Calculated properties

When tetragonal La6ZnInC2 (lanthanum zinc indium carbide) (space group P4/mmm, No. 123) is calculated with SevenNet-0 (machine-learned potential), the formation energy is -0.28 eV per atom.

When orthorhombic Ga3AlAs3Sb (space group Pmm2, No. 25) is calculated with PBEsol, the formation energy is -0.27 eV per atom.

When orthorhombic Hf2TiNb4N7 (hafnium titanium niobium nitride) (space group Imm2, No. 44) is calculated with WC, the calculated energy gap is 0.00 eV.

When A15 V3Pb is calculated with PBE, the cell length a is 5.020 Å, the mass density is 9.450 g/cc, the average nearest-neighbor distance ⟨d_NN⟩ is 2.584 Å, the shortest V–neighbor distance in the first coordination shell is 2.510 Å and the maximum first-shell bond length around vanadium is 3.074 Å. Measurements on it find a = 4.937 Å (A15).

We ran PBE on tetragonal Hf-Au compound Hf2Au (space group I4/mmm, No. 139) (biaxially strained by +3% in the (001) plane) (remark: without LO-TO splitting) and found that its top zone-centre optical mode is 158 1/cm.

When rhombohedral B5P3As2 (space group R3m, No. 160) (under uniaxial strain of +3% in the [0001] direction) is calculated with PBEsol, the static dielectric constant ε_0 is 9.8.

We ran optB88-vdW on rhombohedral Ru4Ge3C (space group R3, No. 146) (+1.5% [0001] uniaxial strain, lateral dimensions fixed) (remark: doubtful: the gap is so narrow that the bands may be crossed or inverted) and found that its calculated energy gap is 0.08 eV.

We ran PET-MAD-S 1.6 (machine-learned potential) on TiMo2NbSi4 (space group Pmm2) and found that its bulk modulus K is 167 GPa.

We ran PBE on tetragonal YFe8CoGe2 (yttrium iron cobalt germanide) (space group I4_1/amd, No. 141) and found that its cell length a is 10.10 Å and its c-axis length is 6.297 Å.

When monoclinic Y4P3F3 (space group P2/m, No. 10) is calculated with PBE0@PBE, the calculated E_g (direct) is 1.438 eV.

When tetragonal Ba2ZrSnO6 (barium zirconium tin oxide) (space group P4/mmm, No. 123) is calculated with vdW-DF-cx (remark: doubtful: it includes the strain energy of another functional's geometry), the formation energy is -3.02 eV per atom.

We ran PBE on orthorhombic TiSiO4 (space group Cmmm, No. 65) (biaxially strained by -0.75% in the (001) plane) and found that its calculated energy gap is 1.12 eV.